DFT results

We ran hybrid DFT (HSE06) on Sr on Hf's site next to W on Hf's site in monoclinic HfO2 (P21/c) (in its lowest form at each charge) (remark: the supercell may bias an open shell's anisotropy; it may have changed its form; not checked against measurements) and found that its change in defect formation energy at -2% biaxial strain in the (001) plane for charge state -1, with the Fermi level at the VBM is 354 meV. When the (Si_Ge + Ga_Ge) complex in argutite (germanium(IV) oxide) (most stable geometry for each charge state) is calculated with hybrid DFT (HSE06) (remark: the supercell may bias an open shell's anisotropy; a charge isn't stable at this strain; not checked against measurements), the change in defect formation energy at -2% biaxial strain in the (001) plane for charge state +1, with the Fermi level at the VBM is 24 meV.